Zr3Hf3N8 [Imm2] by r²SCAN → me* 0.30 m₀
HgZnS2 [No. 156] by GGA-PBE → me* 0.06 m₀
WO2F2 [No. 26], -2% (100) biaxial strain by LDA → me* 0.49 m₀
Sn4S7Se [Cm], +2% uniaxial strain along [001], other dimensions held by PBE+D3(BJ) → me* 0.40 m₀
In2GaYN4 [No. 6], external pressure of 6 GPa by optB88-vdW → me* 0.13 m₀
In2TeSe [No. 8], -2.4% strain along the [100] axis, no transverse cell relaxation by PBE+D4 → me* 0.07 m₀
elpasolite K2NaAlF6, -2% (111) biaxial strain by PBE+D3(BJ) → me* 0.53 m₀
Hf3SiO8 [No. 71] by LAK → me* 0.88 m₀
SrPbSn2O6 [No. 123] by mBJ → me* 0.31 m₀
Li7SbO6 [No. 146], applied [1-100]–[11-20] shear of +3.6% by RPBE → me* 0.66 m₀
GaAlAs2 [P3m1], at 1.5 GPa by PBE+D4 → me* 0.06 m₀
calcite CaCO3 [No. 167] by WC (remark: doubtful) → me* 2.20 m₀
Zr3TiO8 [No. 21] by GGA-PBEsol → me* 0.79 m₀
α-LiFeO2-type LiInO2 by WC → me* 0.29 m₀
BaAg2GeS4 [No. 121], +1% (001) biaxial strain by LAK → me* 0.25 m₀
SnGeSe2 [No. 26], -0.75% (001) biaxial strain by LDA (remark: doubtful) → me* 0.20 m₀